DFT results

Ir adatom on the (100) surface of fcc Ir, ideal cut; r²SCAN (remark: not checked against measurements; uses lower magnetic states in which it wasn't relaxed); E^f with respect to bulk: 0.75 eV
adsorbate-free NiO(100), reaction Ni* + BF3(g) → [1 B in Ni's place, with 1 F adsorbed]* + NiF2(g) at a top Ni atom (originally bonded to 5 O), 1.38 nm² cell; RPBE//r2SCAN+rVV10 (remark: not checked against measurements); conversion reaction energy: 2.01 eV
Ni in Fm-3m, solute Cd on the (111) surface, unreconstructed, with the A step (close-packed, with a square microfacet), on the vicinal (557) surface with terraces 12.0 Å wide, one Cd per 7.3 Å of step, with Cd as an adatom on the terrace, in an hcp hollow; GGA-PBEsol; height h above the ideal (unrelaxed) terrace: 2.12 angstrom; minimum Cd-Ni distance: 2.58 angstrom
bare (111) face of copper, reaction HfCp(NMe2)3 → C11H22HfN3* + H* (by C-H scission; HfCp(NMe2)3 = (cyclopentadienyl)tris(dimethylamido)hafnium) at a full inhibitor layer of butylamine (bound by BuNH2 → C4H10N* + ½ H2; 6.1 per nm²), 1.48 nm² cell, gas at 10 Pa; transition-state theory on rev-vdW-DF2//r2SCAN+rVV10 (remark: not checked against measurements; a surface atom is drawn up, over an unknown barrier; from a constrained structure, not a true saddle; with estimated vibrations); log10 of the forward rate constant from the adsorbed state (s⁻¹) at 250 °C: -27.1
La2O3 in No. 164, A-type structure, in tension along [0001], other stresses relaxed; r²SCAN (remark: on a coarse k-mesh that may miss the band edges); band-gap energy at the highest point of the r2SCAN stress–strain curve: 4.40 eV
amorphous InGaZnO4 of low density (5.24 g/cm³), O atom (neighbours Ga at 1.85 Å (which has 4 O), Ga at 2.12 Å (4 O), In at 2.17 Å (6 O), In at 2.30 Å (6 O); 2.81 Å from the defect) at an O vacancy holding one H (charge -1; as H on metal; the missing O was bonded to 2 Ga and 1 Zn; nearest metals Zn at 1.5 Å, Ga at 1.7 Å, Ga at 2.1 Å, In at 3.3 Å and In at 3.8 Å); r²SCAN (remark: not checked against measurements; a learned potential made the glass; metals trap two of the electrons, and in HSE06 such forms are almost never as stable as charge +1; without the cell's charged background, about 0.2 eV higher per unit of positive charge; with the core hole its sign may differ); O 1s BE shift (initial state only) vs. mean O BE of the defect-free film: -0.21 eV; O 1s binding energy shift in the initial-state approximation, relative to the same atom without the defect: -0.83 eV
electron-induced loss of a singly charged bromine cation from gas-phase LaBr2 leaving neutral LaBr and 2 free electrons; PBE0-D3(BJ)//ωB97X-D3(BJ) (remark: not checked against measurements; a ground state's spin is unsure); thermochemical threshold Eth(0 K): 16.32 eV
gas-phase reaction Se(NEt2)2 → Se(NHEt)(NEt2) + C2H4; transition-state theory on PBE0-D3(BJ) (remark: not checked against measurements); log10 of the first-order rate coefficient at the high-pressure limit, in s⁻¹, at 200 °C: -15.1; log10 of the first-order rate coefficient at the high-pressure limit, in s⁻¹, at 300 °C: -10.1; log10 of the first-order rate coefficient at the high-pressure limit, in s⁻¹, at 400 °C: -6.6
the product complex of the gas-phase silylation Ru(EtCp)(dmpd) + SiH4 → Ru(SiH3)(dmpd) + EtCpH, singlet; EtCpH: 1-ethylcyclopentadiene, dmpd: 2,4-dimethylpentadienyl; ωB97X-D3(BJ); S_rel (298 K, 1 bar, separated reactants as zero): -166.3 J/(mol K); r(C–Si) for the extra bond linking the two reactants: 2.72 angstrom; Mayer bond order of the extra carbon–silicon bond connecting the two reactant fragments: 0.14; Hirshfeld group charge Q of the atoms originating from the first reactant: 0.15 e
t-phase Hf0.5Zr0.5O2 (P42/nmc) with 12.5% Sm (cation-site basis) and 3.12% compensating O vacancies (O-site basis), stress-free, one quasi-random Hf14Zr14Sm4O62 cell; HSE (remark: the same calculation in r2SCAN+rVV10 missed its lab check; the tetragonal cell is distorted, and is tetragonal only on average; nearer to cubic than to tetragonal); εr^S (static, mean): 30.0; minimum principal static dielectric constant (clamped, constant strain): 25.7; ε2^S (static, ε1^S ≤ ε2^S ≤ ε3^S, principal values): 30.0; greatest principal value of the static relative permittivity tensor at zero strain change: 34.2
SiO2 glass, one N2 molecule, at one cell's bottleneck, in a ring of 7 Si and 7 O atoms, centred 2.23 Å from the nearest atom of the undisturbed glass, closest contact N to O 2.54 Å; rev-vdW-DF2 on r2SCAN+rVV10 geometries (remark: not checked against measurements; a learned potential made the glass); bottleneck energy of the easiest permeation path through the glass, relative to the permeant in vacuum: 0.89 eV; diffusion barrier (highest point on the lowest-barrier path through the glass, relative to the lowest-energy site): 1.09 eV
Si(111), with one H on each top Si atom, etch step (*Si)3Si• + PF5(g) → (*Si)3SiF + PF4(g) (the dangling bond taking F from PF5), 1.15 nm² cell; RPBE//r2SCAN+rVV10 (remark: not checked against measurements); binding energy of the reactant to the surface (negative if bound): 0.10 eV; reaction energy from separated reactants to separated products: -0.46 eV; adsorbed product complex energy with respect to the isolated reactants: -0.40 eV; desorption energy E_des of the volatile product: -0.06 eV
Al2Lu in Fd-3m, interstitial Al, in an open site, not as a dumbbell, lowest such form found; RPBE + dilute-defect thermodynamics with r2SCAN vibrations (remark: not checked against measurements); base-10 logarithm of the equilibrium number of defects per lattice site at 400 °C in the stoichiometric compound: -25.3; log10 ceq (per lattice site) at 400 °C, Al-rich by 0.2 at.%: -23.0; log10 ceq (per lattice site) at 400 °C, Lu-rich by 0.2 at.%: -27.7
(0001) surface of β-Si3N4 covered with 6.0 F/nm² and 6.0 NH/nm², reaction Si* + F* + HNMe2(g) → Si(NMe2)* + HF(g) at a top Si atom (originally bonded to 3 N and 1 F), 1.50 nm² cell; r2SCAN+rVV10 (remark: not checked against measurements); energy change on ligand uptake: 0.99 eV
gas-phase dissociation Mg(NMe2)2⁻ → Mg(NMe2) + NMe2⁻; ωB97M-V//ωB97X-D3(BJ) (remark: not checked against measurements); dissociation energy at 0 K: 2.79 eV
t-phase HfO2 (P42/nmc) with 6.25% Mg (cation-site basis) and 3.12% compensating O vacancies (O-site basis), clamped to the polar phase's (111) plane at 0% biaxial strain, in its own lowest orientation, one quasi-random Hf30Mg2O62 cell; GGA-PBEsol (remark: the same calculation in r2SCAN+rVV10 missed its lab check; the tetragonal cell is distorted, and is tetragonal only on average); εr^S (static, mean): 39.1; static ε^S33 in the film frame, fourfold axis at ~55° to the film normal: 40.3; minimum principal static dielectric constant (clamped, constant strain): 20.3; ε2^S (static, ε1^S ≤ ε2^S ≤ ε3^S, principal values): 35.4; greatest principal value of the static relative permittivity tensor at zero strain change: 61.5